| crystal | symmetry | method | result |
|---|---|---|---|
| InHg2Zr | P4/mmm, No. 123 | DFT-r2SCAN | ⟨q_Bader⟩(Zr) 1.41 e; ⟨q_Bader⟩(Hg) -0.67 e; ⟨q_Bader⟩(In) -0.06 e |
| LaSrTeSe | R3m, No. 160 | r2SCAN+rVV10 | ⟨q_Bader⟩(Sr) 1.42 e; ⟨q_Bader⟩(La) 1.58 e; ⟨q_Bader⟩(Te) -1.46 e; ⟨q_Bader⟩(Se) -1.55 e |
| Bi2YbO4Br | P4/mmm, No. 123 | DFT-r2SCAN | ⟨q_Bader⟩(Yb) 2.20 e; ⟨q_Bader⟩(Bi) 1.86 e; ⟨q_Bader⟩(O) -1.30 e; ⟨q_Bader⟩(Br) -0.72 e |
| MoGaSrO5 | C2/c, No. 15 | r2SCAN+U | ⟨q_Bader⟩(Sr) 1.66 e; ⟨q_Bader⟩(Ga) 1.93 e; ⟨q_Bader⟩(Mo) 2.72 e; ⟨q_Bader⟩(O) -1.26 e |
| Ca2Cs3I2Br5 | I4/mmm, No. 139 | r2SCAN+rVV10 | ⟨q_Bader⟩(Cs) 0.85 e; ⟨q_Bader⟩(Ca) 1.54 e; ⟨q_Bader⟩(I) -0.80 e; ⟨q_Bader⟩(Br) -0.81 e |
| Ta3FeRu2 | Cmmm | DFT-r2SCAN | ⟨q_Bader⟩(Ta) 1.06 e; ⟨q_Bader⟩(Fe) -0.55 e; ⟨q_Bader⟩(Ru) -1.31 e |
| Ga2RuCoLa | I-4m2, No. 119 | DFT-r2SCAN | ⟨q_Bader⟩(La) 1.55 e; ⟨q_Bader⟩(Co) -0.37 e; ⟨q_Bader⟩(Ru) -0.84 e; ⟨q_Bader⟩(Ga) -0.17 e |
| Sn2Fe10NiBa2O22 | P-3m1, No. 164 | r2SCAN+U | ⟨q_Bader⟩(Ba) 1.63 e; ⟨q_Bader⟩(Ni) 1.33 e; ⟨q_Bader⟩(Fe) 1.88 e; ⟨q_Bader⟩(Sn) 2.57 e; ⟨q_Bader⟩(O) -1.30 e |
| LaFeGe3 | Cmmm | DFT-r2SCAN | ⟨q_Bader⟩(La) 1.49 e; ⟨q_Bader⟩(Fe) -0.03 e; ⟨q_Bader⟩(Ge) -0.49 e |
| Rh2NiMgN | P4/mmm, No. 123 | DFT-r2SCAN | ⟨q_Bader⟩(Mg) 1.61 e; ⟨q_Bader⟩(Ni) 0.24 e; ⟨q_Bader⟩(Rh) -0.37 e; ⟨q_Bader⟩(N) -1.10 e |
| KNaSn2I6 | R3 | r2SCAN+rVV10 | ⟨q_Bader⟩(K) 0.83 e; ⟨q_Bader⟩(Na) 0.87 e; ⟨q_Bader⟩(Sn) 0.99 e; ⟨q_Bader⟩(I) -0.61 e |
| MgRbAsS3 | P2_1/m, No. 11 | r2SCAN+rVV10 | ⟨q_Bader⟩(Rb) 0.83 e; ⟨q_Bader⟩(Mg) 1.66 e; ⟨q_Bader⟩(As) 0.90 e; ⟨q_Bader⟩(S) -1.13 e |
| BiSn4Ba | Immm, No. 71 | DFT-r2SCAN | ⟨q_Bader⟩(Ba) 1.24 e; ⟨q_Bader⟩(Sn) -0.26 e; ⟨q_Bader⟩(Bi) -0.20 e |
| Sc6As2P3Se | C2/m, No. 12 | DFT-r2SCAN | ⟨q_Bader⟩(Sc) 1.69 e; ⟨q_Bader⟩(As) -1.68 e; ⟨q_Bader⟩(P) -1.80 e; ⟨q_Bader⟩(Se) -1.39 e |
| CoMnP2 | Pmc2_1, No. 26 | DFT-r2SCAN | ⟨q_Bader⟩(Mn) 0.68 e; ⟨q_Bader⟩(Co) 0.23 e; ⟨q_Bader⟩(P) -0.46 e |
| GaCo4 | P-1, No. 2 | DFT-r2SCAN | ⟨q_Bader⟩(Co) -0.05 e; ⟨q_Bader⟩(Ga) 0.19 e |